Computed values

the decomposition of surface-bound C₂H₂ to surface-bound CHC and H on Si-terminated ZrSi₂(021) (c < a < b) was studied in optB88-vdW//rev-vdW-DF2 (remark: not checked against measurements), where its reaction energy with each species adsorbed separately equals 0.19 eV.
The reaction Si-Si + NH3 → Si-NH2 + H-Si of one molecule with one Si-Si bond in SiOₓ glass (x = 1.75, simulated as Si₄₀O₇₀) (single site chosen for a low-energy TS: bond length 2.37 Å, Si under attack bound to 2 O and 2 Si, departing Si bound to 3 O and 1 Si with angles of 103°, 112° and 117° to that bond) was studied in r2SCAN on r2SCAN+rVV10 geometries (remark: the same calculation in r2SCAN+rVV10 missed its lab check on reaction energies; the glass is a bond-switching model; other bonds change too), where its overall reaction energy from the free gas molecule and guest-free glass to the product (negative if downhill) equals -0.03 eV.
H elimination from adsorbed SiH₂Cl₂ to adsorbed SiHCl₂ on Si-terminated IrSi(011) (lattice axes b < a < c) carrying 19.1 Ir/nm² (lateral cell area: 1.57 nm²) was studied in optB88-vdW//rev-vdW-DF2 (remark: not checked against measurements; the surface itself rearranges; it may split as it lands; an adsorbed state may be short-lived), where its reaction energy with each species adsorbed separately equals -2.02 eV.
the reaction Ni(CH2CHCH2)* + H* → Ni* + CH3CHCH2* on Ni(111) was studied in r2SCAN+rVV10//rev-vdW-DF2 (remark: this method puts whole depositions too far uphill), where its reaction energy with each species adsorbed separately equals 0.25 eV.
Within r2SCAN+rVV10, the etch step (*Ge)(*Si)SiCl2 + Cl(g) → (*Ge)SiCl3 + *Si• (Cl• breaking the Si-Si back bond; once the site has reacted with 1 Cl2) on Si0.5Ge0.5(100)-(2×1), with one Cl on each dimer atom (1.22 nm² cell) (remark: not checked against measurements; includes the strain of a crowded layer; one random arrangement of the alloy; the path was followed in a higher electronic state; without the halogen atom's spin-orbit coupling) is found to have a reaction energy referenced to the separated reactants of -2.56 eV.
MoI₂* + H* → MoI* + HI* on Si-terminated Mo₅Si₃(110) was studied in rev-vdW-DF2 (remark: this method puts whole depositions too far uphill), where its reaction energy with each species adsorbed separately equals 2.59 eV.
Within RPBE//rev-vdW-DF2, the reaction SiHCl3* → SiHCl2* + Cl* on Si-terminated PtSi(011) (axes b < a < c) precovered with 6.3 Cl per nm² (1.58 nm² cell) (remark: not checked against measurements; the layer rearranges into a higher form than its reference, and a lower one may exist) is found to have a reaction energy with each species adsorbed separately of 2.18 eV.
Within rev-vdW-DF2 on r2SCAN+rVV10 geometries, the reaction Sr-O + HCl → Sr-Cl + H-O of one molecule with one Sr-O bond in SrTiO₃ with an amorphous structure (single typical site, bond length 2.5 Å, first shell of target Sr: 8 O, of leaving O: 1 Ti and 3 Sr, angles to the bond at O: 94°, 106°, 114°) (remark: the same calculation in r2SCAN+rVV10 missed its lab check on reaction energies; a learned potential made the glass; other bonds change too; the search is unsure in glasses with a metal; the molecule falls apart with no barrier; the attacked bond doesn't fully break) is found to have an overall reaction energy from the free gas molecule and guest-free glass to the product (negative if downhill) of -0.25 eV.
The etch step *TiCl2 + HF(g) → *TiCl2-F + H (on 1 O), where F is shared with Ti (HF splitting its H-F bond) on chlorinated rutile TiO2(110), with 2.6 terminal Cl and 2.6 bridging Cl per nm² (at a site where one Ti atom starts bonded to O at 1.83, O at 1.84, O at 1.96, O at 2.01, Cl at 2.47, Cl at 2.50 Å, 1.15 nm² cell) was studied in r2SCAN+rVV10 (remark: not checked against measurements; includes the strain of a crowded layer; other bonds change too; sensitive to the slab's thickness; the product isn't quite the equation's), where its reaction energy referenced to the separated reactants equals -0.92 eV.
Within optB88-vdW//rev-vdW-DF2, the reaction AlH3(N(CH3)3)* → AlH2(N(CH3)3)* + H* on Al/Cu-terminated θ-CuAl2(101) (remark: this method puts whole depositions too far uphill; a bond is so stretched that an adsorbate may be little more than its pieces) is found to have a reaction energy with each species adsorbed separately of -0.21 eV.
the reaction Al(C2H5)(Cp)* → Al(Cp)* + C2H5* on Al/Cu-terminated η2-CuAl(001) (axes b < c < a) was studied in r2SCAN+rVV10//rev-vdW-DF2 (remark: this method puts whole depositions too far uphill), where its reaction energy with each species adsorbed separately equals -0.02 eV.
Ti(CH₃)Cl₃* + AlCl₂* → Ti(CH₃)Cl₂* + AlCl₃* on Al₃Ti(110) (Al termination) was studied in rev-vdW-DF2 (remark: this method puts whole depositions too far uphill), where its reaction energy with each species adsorbed separately equals 0.19 eV.
Within r2SCAN+rVV10//rev-vdW-DF2, the elementary step *Hf(NH₃)F₄ → *Hf(NH₂)(HF)F₃ on the Hf/N-terminated (100) surface of HfN (remark: this method puts whole depositions too far uphill) is found to have a reaction energy with each species adsorbed separately of 1.41 eV.
the Si₂H₆* → SiH₃SiH₂* + H* step on a RhSi(011) surface (MnP type, b < a < c) terminated by Si and precovered with 12.6 Si atoms per nm² (lateral cell area: 1.58 nm²) was studied in r2SCAN+rVV10//rev-vdW-DF2 (remark: not checked against measurements; the search may have missed a lower arrangement of the layer), where its reaction energy with each species adsorbed separately equals -1.00 eV.
Within r2SCAN+rVV10//rev-vdW-DF2, the Langmuir–Hinshelwood step Zn(C₂H₅)₂* + WOCl₄* → Zn(C₂H₅)₂Cl* + WOCl₃* on W(110) (remark: this method puts whole depositions too far uphill; a bond is so stretched that an adsorbate may be little more than its pieces) is found to have a reaction energy with each species adsorbed separately of 0.67 eV.
Within rev-vdW-DF2, the decomposition of surface-bound CH₂C(O)CCHCHC to surface-bound CHC(O)CCHCHC and hydrogen adatom on Pt(111) (remark: not checked against measurements) is found to have a reaction energy with each species adsorbed separately of -0.06 eV.
The reaction Si-C + H2S → Si-SH + H-C of one molecule with one Si-C bond in a-SiOCN containing 11 at.% H (Si₄₀O₄₀N₁₈C₁₀H₁₄ cell) (1.88 Å bond taken as typical, attacked Si (2 O, 1 N, 1 C), leaving C (4 Si, at 105°, 111° and 122° to the bond)) was studied in r2SCAN on r2SCAN+rVV10 geometries (remark: the same calculation in r2SCAN+rVV10 missed its lab check on reaction energies; the glass is a bond-switching model), where its overall reaction energy from the free gas molecule and guest-free glass to the product (negative if downhill) equals 1.11 eV.
Within optB88-vdW//rev-vdW-DF2, the SiH₃Cl* → SiH₃* + Cl* reaction on tmm-precovered (2.1 tmm/nm²) RuSi(110) of CsCl type with Ru/Si termination (0.97 nm² cell, tmm: trimethylenemethane) (remark: not checked against measurements; it may split as it lands) is found to have a reaction energy with each species adsorbed separately of -0.07 eV.
Within r2SCAN+rVV10//rev-vdW-DF2, the decomposition of adsorbed SiFI to adsorbed SiF and adsorbed I on silicon-terminated HfSi(210) (indexed with b < c < a) (remark: not checked against measurements) is found to have a reaction energy with each species adsorbed separately of 0.06 eV.
The ligand transfer O* + NbCl5 → O-NbCl4* + Cl*, which hands Cl to a top Ga atom (originally bonded to 3 O) on clean β-Ga₂O₃(010) (A = 1.37 nm² per surface cell) was studied in rev-vdW-DF2//r2SCAN+rVV10 (remark: not checked against measurements; includes a rearrangement of the surface; the surface is metastable, as it has a lower form), where its reaction energy referenced to the separated reactants equals -3.85 eV.
scission of surface-bound CH₃NH₂ into surface-bound CH₃ and NH₂ on the Si/Ti termination of Ti₅Si₃(0001) was studied in r2SCAN+rVV10//rev-vdW-DF2 (remark: not checked against measurements; run without spin, with rev-vdW-DF2's change with spin added; the program warned about an electronic state), where its reaction energy with each species adsorbed separately equals -2.08 eV.
Within optB88-vdW//rev-vdW-DF2, the reaction Ru(acac)3* → Ru(CH₃C(O)CHC(CH₂)O)(acac)2* + H* on Ru(0001) precovered with 15.7 Si per nm² (1.59 nm² cell, acac: acetylacetonate) (remark: this method puts whole depositions too far uphill; the search may have missed a lower arrangement of the layer) is found to have a reaction energy with each species adsorbed separately of -2.16 eV.
Within optB88-vdW//rev-vdW-DF2, the reaction Al(CH3CH(CH2)CH3)3Cl* + NiCl* → Al(CH3CH(CH2)CH3)2Cl* + Ni(CH3CH(CH2)CH3)Cl* on Al-terminated Ni2Al3(10-11) (remark: this method puts whole depositions too far uphill) is found to have a reaction energy with each species adsorbed separately of -0.48 eV.
the reaction AlH2(MeCp)* → AlH(MeCp)* + H* on Al-terminated D023-ZrAl3(110) was studied in RPBE//rev-vdW-DF2 (remark: this method puts whole depositions too far uphill), where its reaction energy with each species adsorbed separately equals 0.18 eV.
the reaction Rh(CH₂CHCH₂)₂* + O* → Rh(CH₂CHCH₂)(CH₂CHCH)* + OH* on the Rh(100) surface was studied in RPBE//rev-vdW-DF2 (remark: this method puts whole depositions too far uphill), where its reaction energy with each species adsorbed separately equals -0.26 eV.
the reaction CH₂CH* + O* → CH₂C* + OH* on the Ir(100) surface was studied in RPBE//rev-vdW-DF2 (remark: not checked against measurements), where its reaction energy with each species adsorbed separately equals -0.33 eV.
The reaction C2H5* → H* + C2H4(g) (β-hydride elimination; the group's β H atom goes to the C atom that bore the alkyl) at the two atoms of one dimer (C-C2H5 and C-H) on otherwise H-saturated diamond(001)-2×1 slab (lateral cell area of 1.01 nm²) was studied in HSE06-D3(BJ)//r2SCAN+rVV10 (remark: not checked against measurements), where its reaction energy ΔEr to the isolated products equals 1.08 eV.
The reaction Al-O + HCl → Al-Cl + H-O of one molecule with one Al-O bond in amorphous Al3O3N (at one 1.7 Å bond picked for a low product, with the attacked Al bonded to 4 O, and the leaving O to 2 Al at an angle of 166° to the bond) was studied in r2SCAN on r2SCAN+rVV10 geometries (remark: the same calculation in r2SCAN+rVV10 missed its lab check on reaction energies; a learned potential made the glass; other bonds change too; the search is unsure in glasses with a metal; the molecule falls apart with no barrier; the attacked bond doesn't fully break), where its overall reaction energy from the free gas molecule and guest-free glass to the product (negative if downhill) equals 0.46 eV.
The reaction Si-H + HCl → Si-Cl + H2 of one molecule with one Si-H bond in hydrogenated amorphous SiCN with 21 atomic percent hydrogen (simulated as Si₄₆N₃₂C₂₆H₂₈) (min. found across such bonds) was studied in r2SCAN+rVV10 (remark: this method missed its lab check on reaction energies; the glass is a bond-switching model; this glass's gap and easiest reactions may be those of defects), where its reaction energy (relative to the gas-phase molecule and pristine glass, by-product in the gas phase, negative if exothermic) equals -1.20 eV.
Within r2SCAN+rVV10//rev-vdW-DF2, the surface reaction Mo(NH)(PF₃)₂(ads) → Mo(NH)(PF₃)(ads) + PF₃(ads) on Mo/N-terminated β-Mo₂N(001) (remark: this method puts whole depositions too far uphill) is found to have a reaction energy with each species adsorbed separately of -0.03 eV.
The reaction GeH3(g) + H* → GeH4(g) (abstraction by a radical) at a surface Sn atom next to Ge on H-covered Ge(001)-2×1 (2.56 nm² cell) was studied in RPBE//r2SCAN+rVV10 (remark: not checked against measurements), where its ΔE_rxn from the separated reactants to the separated products equals -0.99 eV, its reaction energy from separated reactants to adsorbed products, before desorption equals -0.88 eV and its desorption energy of the gaseous product equals -0.11 eV.
The reaction La-O + CH3OH → La-OCH3 + H-O of one molecule with one La-O bond in LaAlO₃ with an amorphous structure (one site picked for a low TS, d(La–O) = 2.45 Å, CN(attacked La) = 7 O, CN(leaving O) = 1 Al + 2 La, angles to the bond at O = 96°, 122°) was studied in r2SCAN+rVV10 (remark: this method missed its lab check on reaction energies; a learned potential made the glass; other bonds change too; the search is unsure in glasses with a metal; the molecule falls apart with no barrier; the attacked bond doesn't fully break; includes a lasting rearrangement of the glass), where its overall reaction energy from the free gas molecule and guest-free glass to the product (negative if downhill) equals -0.21 eV.